According to DFT (r2SCAN), a (011)-oriented TcFe6Ge surface in Cmmm, no. 65 has a surface energy per unit area of 2.19 J/m².
At the evGW0 level, Mg5ZnO6 in C2/m, no. 12 shows a calculated energy gap of 7.09 eV.
At the DFT (r2SCAN) level, Ca4RuO6 in R-3c shows a net spin moment of 0.00 μB per atom.
At the r2SCAN+rVV10 level, BiScSe3 in P21/m, no. 11 shows a formation enthalpy of -1.17 eV/atom.